Calculated properties

compound; symmetry; system; theory; remark; result
CmO2; Fm-3m, cubic; -0.5% (111) biaxial strain; PBEsol+U; -; magnetic moment per atom 2.00 μB/atom
La3Mn2N3P2; I4/mmm, tetragonal; -; r2SCAN meta-GGA; -; "mass density 6.660 g/cm³; mean nearest-neighbour (NN) spacing 2.192 Å; unit cell dimension a 3.782 Å; unit cell dimension c 21.99 Å; mean distance between the manganese site and the 4 closest atoms 2.295 Å"
Sr2AgZn2Sb3; P63/mmc, hexagonal; 0.5 GPa; DFT (PBEsol); -; "Hill shear modulus 18.73 GPa; Hill Young's modulus EH 49.99 GPa; elastic stiffness c11 100.4 GPa; elastic stiffness c12 44.79 GPa; elastic stiffness c13 29.05 GPa; elastic stiffness c33 63.53 GPa"
Re3Pt5; Cmmm, orthorhombic; -; SevenNet-0 (machine-learned potential); -; Debye temperature from elastic constants 196.5 K
Cu2HgPbSeTe3; Cm; -; HSE06 hybrid DFT; doubtful: it includes the strain energy of another functional's geometry; formation energy from the elements -0.23 eV per atom
AgCNSe; Pnnm, orthorhombic; -; r2SCAN meta-GGA; -; calculated smallest valence-to-conduction band gap at the same k-point 2.318 eV
Li2PtBr6; Fm-3m; -; HSE06 hybrid DFT; -; calculated smallest valence-to-conduction band gap at the same k-point 2.037 eV
PbVS3; Cmc21, orthorhombic; spin-unpolarized; r2SCAN meta-GGA; doubtful: it includes the strain energy of another functional's geometry; energy relative to the ferromagnetically initialized configuration 514.8 meV per V atom